{"compound": "thermal atomic layer deposition of iridium on Ir(111) with Ir(EtCp)(CO)₂ as precursor, O2 as first co-reactant and CH3OH as second co-reactant", "system": "doses: 10 Pa for 2 s then 100 Pa for 10 s then 100 Pa for 10 s, with 5 s purges", "method": "a mean-field microkinetic model on optB88-vdW//rev-vdW-DF2 (worse than guessing on published processes)", "remark": "this model missed its lab check; the precursor already loosens a ligand as it lands; the model has no sink for the precursor's carbon, so any that stays limits growth; no growth of Ir, with solid C favoured; that may be false, as this functional puts deposition too far uphill", "net growth per cycle (GPC) of Ir at 100 °C [atoms/nm²]": 0.083}